{"formula": "KAg2AlF6", "sg": "R-3", "case": "Cs substituting for K, 1 in 4", "xc": "DFT (PBEsol)", "length of lattice vector a [Å]": 6.002, "unit cell dimension c [Å]": 14.20, "average of the 6 shortest interatomic distances from the doping site [Å]": 2.822, "per-atom volume change ΔV/V0 [%]": 2.681}
{"formula": "SrCuBi", "sg": "P4/nmm", "xc": "r2SCAN meta-GGA", "length of lattice vector a [Å]": 4.755, "unit cell dimension c [Å]": 7.234}
{"formula": "B2 ZnY", "xc": "SCAN", "DOS within ~0.4 eV of EF [states/eV per atom]": 0.795}
{"formula": "Rb2LaBiSe4 (rubidium lanthanum bismuth selenide)", "sg": "P2/m", "case": "Zn incorporated on the Bi sublattice, 1 in every 4 substituted", "xc": "r2SCAN meta-GGA", "substitutional energy [eV]": 1.43}
{"formula": "La2PtAs (lanthanum platinum arsenide)", "sg": "Cmcm", "case": "(001)-oriented surface, thickness t = 8.7 Å", "xc": "SevenNet-l3i5 (machine-learned potential)", "γ_surf [J m⁻²]": 0.84}
{"formula": "Rh3GeBi2", "sg": "Cmc21", "xc": "rev-vdW-DF2", "remark": "doubtful: it includes the strain energy of another functional's geometry", "formation energy [eV/atom]": -0.02}
{"formula": "Ca2CuFeO3S", "case": "(100) film, about 8 Å thick, with Co for the outermost Fe", "xc": "DFT (PBEsol)", "spin polarisation in the vicinity of the Fermi level [%]": -44.80, "maximum spin magnetic moment on a single atom [μB]": 2.996}
{"formula": "SbTe", "sg": "P-3m1", "case": "Cr incorporated on the Sb sublattice (site 3 of 3), 1 in every 18 substituted", "xc": "PBEsol+DMFT", "largest lasting magnetic moment of any d shell in the paramagnetic regime [μB]": 4.067, "maximum instantaneous local moment of a d shell [μB]": 4.192}
{"formula": "In4Se3S", "sg": "Pm", "case": "isolated sheet, 1L nanosheet", "xc": "PET-MAD-S 1.6+D3(BJ) (machine-learned potential)", "formation energy [eV/atom]": -0.63}
{"formula": "SrPt2CuSi2 (strontium platinum copper silicide)", "sg": "P-3m1", "case": "As incorporated on the Si sublattice, 1 in every 8 substituted", "xc": "r2SCAN+SOC", "remark": "doubtful: it includes the strain energy of another functional's geometry", "substitutional energy [eV]": 0.42}
{"formula": "intermetallic Ni3In2Bi", "sg": "P-6m2", "xc": "DFT (PBEsol)", "DOS within ~0.4 eV of EF [states/eV per atom]": 0.508}
{"formula": "intermetallic La2Pd2Au3", "sg": "C2/m", "xc": "r2SCAN meta-GGA", "shortest nearest-neighbor distance [Å]": 2.800}
{"formula": "LaHfNbN3 (lanthanum hafnium niobium nitride)", "sg": "P2_1/m", "case": "(100)-oriented surface, thickness t = 5.6 Å", "xc": "HSE03", "calculated band-gap energy [eV]": 0.00}
{"formula": "RhSbSe4", "sg": "C2/m", "case": "sheet, 1 layer", "xc": "r2SCAN meta-GGA", "ionization potential (IP) [eV]": 5.83}
{"formula": "CuIrS2 (copper iridium sulfide)", "sg": "P2_1/m", "case": "(110)-oriented surface, thickness t = 12.2 Å", "xc": "HSE12", "calculated band-gap energy [eV]": 2.07}
{"formula": "intermetallic NbWMn4", "sg": "P-3m1", "case": "(10-10)-oriented surface, thickness t = 4.1 Å", "xc": "r2SCAN meta-GGA", "remark": "doubtful: it includes the strain energy of another functional's geometry", "γ_surf [J m⁻²]": 2.65}
{"formula": "intermetallic RuIr3", "sg": "P-6m2", "case": "Pt incorporated on the Ir sublattice (next to 12 Ir), 1 in every 27 substituted", "xc": "r2SCAN meta-GGA", "DOS within ~0.4 eV of EF [states/eV per atom]": 1.002}
{"formula": "Ti4NbGe3 (titanium niobium germanide)", "sg": "I4/mcm", "case": "(100)-oriented surface, thickness t = 10.0 Å", "xc": "HISS", "DOS within ~0.2 eV of EF [states/eV per atom]": 0.615}
{"formula": "intermetallic SrMg5Y4", "sg": "P4/mmm", "xc": "HSE06 hybrid DFT", "DOS within ~0.4 eV of EF [states/eV per atom]": 0.793}
{"formula": "intermetallic Ba2AgCu", "sg": "P2_1/m", "xc": "DFT (PBEsol)", "lowest zone-center optical phonon frequency (negative if imaginary) [cm^-1]": 39.35}
{"formula": "In4Al3As2Sb5", "sg": "Cm", "case": "Mg substituting for In (site 3 of 4), 1 in 12", "xc": "DFT (PBEsol)", "substitutional energy [eV]": 0.03}
{"formula": "In3Bi3S8 (indium bismuth sulfide)", "sg": "R-3m", "xc": "r2SCAN meta-GGA", "density [g cm⁻³]": 5.422, "average nearest-neighbour interatomic distance [Å]": 2.649, "length of lattice vector a [Å]": 8.170, "unit cell dimension c [Å]": 19.51, "mean separation ⟨d⟩ between sulfur and its 4 closest neighbors [Å]": 2.754}
{"formula": "intermetallic ZrNbIr10", "sg": "C2/m", "xc": "DFT (PBEsol)", "formation energy [eV/atom]": -0.40}
{"formula": "Sr4HfO6 (strontium hafnium oxide)", "sg": "R-3c", "xc": "r2SCAN meta-GGA", "calculated largest gap near EF [eV]": 4.334, "calculated HOMO-LUMO energy gap ΔEHL [eV]": 4.334}